Computed values

At the HSE06 level, K₂HfI₆ (I4/m, tetragonal) shows a calculated smallest direct gap of 3.10 eV.